{"formula": "WC-type SeZr", "case": "neutral Se-on-Zr antisite, 54-atom cell", "xc": "r2SCAN+rVV10", "density of states within about 0.4 eV of the Fermi level [states/eV per atom]": 0.247}
{"formula": "AgCa2N", "sg": "Cmcm", "xc": "DFT-HSE06", "computed gap between filled and empty levels [eV]": 0.000}
{"formula": "strontium orthostannate", "sg": "P4_2/ncm", "case": "Na substituting for Sr, 1 in 8", "xc": "DFT-PBEsol", "net spin moment of the cell [μB]": 1, "largest spin moment on one atom [μB]": 0.154}
{"formula": "Mg3Sn5O8", "sg": "Pm", "case": "neutral Sn vacancy (site 3 of 5), 32-atom cell, from the pure elements", "xc": "r2SCAN+rVV10", "formation energy [eV]": 2.2}
{"formula": "CdGe2MgP4", "sg": "I-4", "case": "Si substituting for P, 1 in 16", "xc": "DFT-HSE06", "computed widest gap near the Fermi level [eV]": 0.953, "computed gap between filled and empty levels [eV]": 0.798, "net spin moment of the cell [μB]": 1, "largest spin moment on one atom [μB]": 0.284}
{"formula": "InO8ScW2", "sg": "P-3m1", "case": "neutral W monovacancy, 36-atom cell", "xc": "HSEsol+SOC", "computed widest gap near the Fermi level [eV]": 4.339, "computed gap between filled and empty levels [eV]": 4.339}
{"formula": "Rh2ZnGe", "sg": "Fm-3m", "case": "(110) surface, 6.3 Å film", "xc": "HSE12s", "remark": "doubtful: it includes the strain energy of another functional's geometry", "surface energy [J/m²]": 1.4}
{"formula": "titanium(III) oxide", "case": "(11-20)-oriented film, about 8 Å thick", "xc": "DFT-r2SCAN", "ionization potential [eV]": 3.9}